Computed values

* tetragonal YScN₂ [P4/nmm], 2 + 2 superlattice: DFT-HSE06 (remark: doubtful) mean electron mass 0.25 m_e